| compound | system | theory | remark | aluminum-27 nuclear quadrupole coupling eQV_zz/h [MHz] | spin density integrated over the atom's Voronoi cell [electrons] |
|---|---|---|---|---|---|
| AlN (aluminum nitride) | O-O pair (O_N–O_N), charge +1, spin 1/2, about Cs symmetry, nucleus: Al with 3 N at 1.88 to 1.91 Å and 1 O at 1.98 Å, 2.96 Å from the atom with the most spin, mean of 2 alike | PBEsol on HSE06 geometries | this charge is never the stable one | 10.3 | 0.096 |